Simulation summary

| Compound | Symmetry | Case | Functional | Remark | Result | measured |
|---|---|---|---|---|---|---|
| CoSiV | F-43m | biaxial ε_∥ = +3%, (001) plane | DFT-r2SCAN | without LO-TO splitting | maximum zone-center phonon frequency (no LO-TO splitting) 378 cm^-1 | - |
| C2N3Nb3Ta2 | Amm2 | - | DFT-PBE | - | formation enthalpy -0.81 eV per atom | - |
| Pd4InBi | P-6m2 | at 8 GPa | DFT-PBEsol | - | near-Fermi-level density of states (DOS, window half-width ≈ 0.2 eV) 0.484 states/eV per atom | - |
| CuPt-ordered InGaAs2 | R3m | - | r2SCAN+D3(BJ) | - | calculated minimum direct band gap 0.195 eV | Ga0.5In0.5As (alloy, F-43m): band gap = 0.72 eV (polycrystal, 300 K, direct, n = 5e16 to 2.5e18 cm-3, photoconductivity) |